Simulation summary

compound & symmetry & theory & calculated band gap [eV] \\
\hline
Sr4Sn5GeO16 & Cm & r²SCANh & 3.4 \\